Calculated properties

Within r2SCAN ΔSCF on r2SCAN+rVV10 geometries, an S atom (bonded to 4 Ta of the surface) of reacted H2S (split into S (on Ta) and 2 × H (on Ta)) on clean Ta(110) (coverage 0.81 per nm²) (remark: not checked against measurements; other products may be lower) is found to have a core-level S 2p3/2 binding-energy shift (relative to S bonded to 2 H in gaseous H2S, after adding the adsorbate-free surface's work function) of -3.86 eV, an initial-state part of the S 2p3/2 shift (relative to S bonded to 2 H in gaseous H2S, after adding the adsorbate-free surface's work function) of 0.44 eV and a final-state (screening) part of the S 2p3/2 shift (relative to S bonded to 2 H in gaseous H2S, after adding the adsorbate-free surface's work function) of -4.30 eV. An S atom (in F3S; bonded to 3 F, and to Ge of the surface) of reacted SF4 (split into F3S (on Ge) and F (on Si)) on Si0.5Ge0.5(100)-(2×1), with one H on each dimer atom (coverage 0.82 per nm²) was studied in HSE06 ΔSCF on r2SCAN+rVV10 geometries (remark: not checked against measurements; one random arrangement of the alloy; other products may be lower; less sure, as electrons probably drifted into a level that the hole pulls down), where its core-level S 2p3/2 binding-energy shift (relative to S bonded to 4 F in gaseous SF4) equals -6.46 eV. Within r2SCAN ΔSCF on r2SCAN+rVV10 geometries, an S atom (bonded to 2 O, and to Si of the surface) of intact adsorbed SO2 on bare C54-phase TiSi2(001) (coverage 0.64 per nm²) (remark: not checked against measurements; the thin slab distorts; the surface is metastable, as it has a lower form; at best metastable, as a reacted form is lower) is found to have a core-level S 2p3/2 binding-energy shift (relative to S bonded to 2 O in gaseous SO2, after adding the adsorbate-free surface's work function) of -5.79 eV, an initial-state part of the S 2p3/2 shift (relative to S bonded to 2 O in gaseous SO2, after adding the adsorbate-free surface's work function) of -1.46 eV and a final-state (screening) part of the S 2p3/2 shift (relative to S bonded to 2 O in gaseous SO2, after adding the adsorbate-free surface's work function) of -4.33 eV. Within PBEsol ΔSCF on r2SCAN+rVV10 geometries, an S atom (bonded to H and C, and to Ni of the surface) of intact adsorbed BuSH on pristine (010) facet of Pnma NiSi (smallest lattice constant b) (coverage 0.89 per nm²) (remark: not checked against measurements; the thin slab distorts; the surface is metastable, as it has a lower form; at best metastable, as a reacted form is lower) is found to have a core-level S 2p3/2 binding-energy shift (relative to S bonded to H and C in gaseous BuSH, after adding the adsorbate-free surface's work function) of -0.72 eV. An S atom (in O2S; bonded to 2 O, and to C of the surface) of reacted SO2 (turned into CH3O2S (with CH3 from the slab, on Si)) on α-cristobalite SiO2 (101) with a trimethylsiloxy grafting density of 2.4 nm⁻² and a surface OH density of 2.4 nm⁻² (coverage 0.61 per nm²) was studied in HSE06 ΔSCF on r2SCAN+rVV10 geometries (remark: not checked against measurements; one of several forms of this termination; other products may be lower), where its core-level S 2p3/2 binding-energy shift (relative to S bonded to 2 O in gaseous SO2) equals -3.38 eV.